compound; system; method; remark; change from the bulk in the spacing between cation layers 7 and 8 (counted from the polarization's positive face) [%]
a free-standing (011) film of 8 cation layers cut from polar orthorhombic (Pca21) Hf0.5Zr0.5O2; polar axis c, Hf and Zr in alternate planes, with 2 × (OH⁻ added on the positive face and H⁺ added on the negative face) per 37 Å² cell; r²SCAN+rVV10; not checked against measurements; -2.1
a free-standing (011) film of 8 cation layers cut from polar orthorhombic (Pca21) ZrO2; polar axis c, at -1.5% biaxial strain, with 1 × (OH⁻ added on the positive face and H⁺ added on the negative face) per 37 Å² cell; r²SCAN+rVV10; not checked against measurements; -8.3